Simulation summary

crystal  space group  theory  result
ordered Zr0.5Ti0.5PdCuIn  P-4m2, tetragonal  DFT (r2SCAN)  Cu 3d orbital occupancy per atom 9.7; occupied Cu 3d band centre relative to EF -3.20 eV; In 5s orbital occupancy per atom 1.2; occupied In 5s band centre relative to EF -6.51 eV; In 5p orbital occupancy per atom 2.7; occupied In 5p band centre relative to EF -3.04 eV
Rh8Sn  I4/mmm  DFT (r2SCAN)  Rh 4d orbital occupancy per atom 8.2; occupied Rh 4d band centre relative to EF -2.89 eV; Sn 5s orbital occupancy per atom 1.3; occupied Sn 5s band centre relative to EF -8.81 eV; Sn 5p orbital occupancy per atom 2.6; occupied Sn 5p band centre relative to EF -4.42 eV
C26H36Cd2N2Se6  P-1  r²SCAN+rVV10  C 2p orbital occupancy per atom 2.9; normalized first moment of the occupied C 2p projected density of states about the VBM -5.99 eV; Se 4p orbital occupancy per atom 4.5; normalized first moment of the occupied Se 4p projected density of states about the VBM -2.18 eV
Zr2PTe  P6_3/mmc, hexagonal  DFT (r2SCAN)  Zr 4d orbital occupancy per atom 3.2; occupied Zr 4d band centre relative to EF -3.13 eV; P 3p orbital occupancy per atom 3.7; occupied P 3p band centre relative to EF -4.42 eV; Te 5s orbital occupancy per atom 1.7; occupied Te 5s band centre relative to EF -12.62 eV
La21Mn8C12Sb7  Fm-3m, cubic  DFT (r2SCAN)  La 5d orbital occupancy per atom 2.1; La 4f orbital occupancy per atom 0.2; occupied La 4f band centre relative to EF -1.86 eV; Mn 3d orbital occupancy per atom 5.6; occupied Mn 3d band centre relative to EF -2.67 eV; C 2p orbital occupancy per atom 3.2
Ce6B2C3Br3  P2/m, monoclinic  DFT (r2SCAN)  Ce 5d orbital occupancy per atom 2.0; occupied Ce 5d band centre relative to EF -2.74 eV; Ce 4f orbital occupancy per atom 1.1; occupied Ce 4f band centre relative to EF -0.46 eV; B 2p orbital occupancy per atom 2.3; occupied B 2p band centre relative to EF -3.70 eV
MnSnF6  R-3, rhombohedral  r²SCAN+U  F 2p orbital occupancy per atom 5.7; normalized first moment of the occupied F 2p projected density of states about the VBM -4.21 eV
Co5Ni2Ga  Amm2, orthorhombic  DFT (r2SCAN)  Ga 4p orbital occupancy per atom 2.8; occupied Ga 4p band centre relative to EF -4.47 eV
CaFeTeO6  P-31c  r²SCAN+U  Fe 3d orbital occupancy per atom 5.6; normalized first moment of the occupied Fe 3d projected density of states about the VBM -5.88 eV; Te 5s orbital occupancy per atom 0.7; normalized first moment of the occupied Te 5s projected density of states about the VBM -9.61 eV; Te 5p orbital occupancy per atom 1.2; normalized first moment of the occupied Te 5p projected density of states about the VBM -5.58 eV
copper tetracyanonickelate  Cmcm, orthorhombic  r²SCAN+rVV10  Cu 3d orbital occupancy per atom 9.2; normalized first moment of the occupied Cu 3d projected density of states about the VBM -3.08 eV; Ni 3d orbital occupancy per atom 8.6; normalized first moment of the occupied Ni 3d projected density of states about the VBM -1.69 eV; C 2p orbital occupancy per atom 2.5; normalized first moment of the occupied C 2p projected density of states about the VBM -4.13 eV
Sc5Ni2Si  I4/mcm, tetragonal  DFT (r2SCAN)  Sc 3d orbital occupancy per atom 1.9; occupied Sc 3d band centre relative to EF -1.62 eV; Ni 3d orbital occupancy per atom 8.9; occupied Ni 3d band centre relative to EF -2.16 eV; Si 3p orbital occupancy per atom 3.5; occupied Si 3p band centre relative to EF -2.44 eV
Ti10CoSnSb4  I422  DFT (r2SCAN)  Ti 3d orbital occupancy per atom 3.0; occupied Ti 3d band centre relative to EF -1.39 eV; Co 3d orbital occupancy per atom 7.7; occupied Co 3d band centre relative to EF -2.30 eV; Sn 5s orbital occupancy per atom 1.4; occupied Sn 5s band centre relative to EF -8.45 eV